{"compound": "Cu2O", "space_group": "Pn-3m", "system": "neutral Li interstitial, 24-atom cell", "method": "PBEsol", "calculated largest eigenvalue gap in the neighborhood of the Fermi level [eV]": 0.395, "calculated energy gap between occupied and unoccupied states [eV]": 0.000, "expt.": "undoped Cu2O (Pn-3m): band gap 2.0 eV (bulk)"}
{"compound": "cadmium zinc gallium oxide (CdZnGa4O8)", "space_group": "F-43m", "method": "PBEsol", "calculated largest eigenvalue gap in the neighborhood of the Fermi level [eV]": 1.977, "calculated energy gap between occupied and unoccupied states [eV]": 1.977}
{"compound": "strontium titanium tin oxide (Sr3Ti2SnO9)", "space_group": "P4/mmm", "system": "N_O center (site 1 of 4), 1 in 18", "method": "PBE", "calculated largest eigenvalue gap in the neighborhood of the Fermi level [eV]": 1.318, "calculated energy gap between occupied and unoccupied states [eV]": 0.000}
{"compound": "CaF2", "space_group": "Fm-3m", "method": "HSEsol", "calculated largest eigenvalue gap in the neighborhood of the Fermi level [eV]": 9.681, "calculated energy gap between occupied and unoccupied states [eV]": 9.681, "expt.": "band gap 12.0 eV (approximate value)"}
{"compound": "ordered Ge1.5Si1.5N4", "space_group": "P-6", "system": "neutral Si_Ge center, 28-atom cell", "method": "HSE06@PBE", "calculated largest eigenvalue gap in the neighborhood of the Fermi level [eV]": 4.849, "calculated energy gap between occupied and unoccupied states [eV]": 4.849}
{"compound": "GaSe", "system": "sheet, under -0.8% of biaxial strain in its plane", "method": "LDA", "calculated largest eigenvalue gap in the neighborhood of the Fermi level [eV]": 2.159, "calculated energy gap between occupied and unoccupied states [eV]": 2.159}
{"compound": "gallium oxide", "space_group": "P-1", "method": "mBJ", "calculated largest eigenvalue gap in the neighborhood of the Fermi level [eV]": 4.203, "calculated energy gap between occupied and unoccupied states [eV]": 4.203, "expt.": "Ga2O3 (C2/m): band gap 4.8 eV (approximate)"}
{"compound": "indium aluminum antimonide (InAl2Sb3)", "space_group": "P1", "system": "Zn_Al center (site 4 of 4), 1 in 8", "method": "r2SCAN", "calculated largest eigenvalue gap in the neighborhood of the Fermi level [eV]": 1.040, "calculated energy gap between occupied and unoccupied states [eV]": 0.000}
{"compound": "ordered Ge0.25Sn0.75O2", "space_group": "Immm", "method": "PBE", "calculated largest eigenvalue gap in the neighborhood of the Fermi level [eV]": 0.628, "calculated energy gap between occupied and unoccupied states [eV]": 0.628}
{"compound": "GeSi11", "space_group": "Pmm2", "method": "GFN1-xTB (tight binding)", "calculated largest eigenvalue gap in the neighborhood of the Fermi level [eV]": 0.410, "calculated energy gap between occupied and unoccupied states [eV]": 0.410}
{"compound": "scandium copper indium oxide (ScCu2InO4)", "space_group": "P-3m1", "system": "neutral Sc_Cu center, under -1% of biaxial strain in the (0001) plane, 32-atom cell", "method": "vdW-DF-cx", "calculated largest eigenvalue gap in the neighborhood of the Fermi level [eV]": 0.641, "calculated energy gap between occupied and unoccupied states [eV]": 0.447}
{"compound": "indium aluminum oxide (InAlO3)", "space_group": "R32", "system": "neutral V_In center, 40-atom cell", "method": "revPBE", "calculated largest eigenvalue gap in the neighborhood of the Fermi level [eV]": 2.076, "calculated energy gap between occupied and unoccupied states [eV]": 0.000}